Simulation summary

[r2SCAN+rVV10] non-defective In–O linkage near the a-SiO2/a-InGaZnO4 heterointerface (model 2), 0.4 Å into the amorphous SiO2 from interface 1, total charge 0, reaction: In-O + NH3 → In-NH2 + H-O (remark: one path at one site in one model; the bonds that change differ from those named; may include a change elsewhere in the stack; not checked against measurements): E_IS relative to neutral site + NH3(g) = -0.84 eV, transition-state energy, E_TS, with the bare neutral site and NH3 in the gas phase as the energy zero = 2.26 eV, formation energy of the final state from the neutral site and gas-phase NH3 = 1.87 eV
[r2SCAN] V_O close to the interface in SiO2/Si(001) model 2, 1.4 Å into the Si from interface 1, total charge 0, reaction: Si-Si + NH3 → Si-NH2 + H-Si (remark: one path at one site in one model; the bonds that change differ from those named; may include a change elsewhere in the stack; not checked against measurements): E_IS relative to neutral site + NH3(g) = -0.11 eV, transition-state energy, E_TS, with the bare neutral site and NH3 in the gas phase as the energy zero = 1.07 eV, formation energy of the final state from the neutral site and gas-phase NH3 = 0.25 eV
[HSE06] regular In-O bond near the a-Al2O3/a-InGaZnO4 interface, 3.3 Å into the amorphous InGaZnO4 from interface 2, total charge 0, reaction: In-O + NH3 → In-NH2 + H-O (remark: one path at one site in one model; not checked against measurements): E_IS relative to neutral site + NH3(g) = 0.42 eV, transition-state energy, E_TS, with the bare neutral site and NH3 in the gas phase as the energy zero = 1.39 eV, formation energy of the final state from the neutral site and gas-phase NH3 = 0.88 eV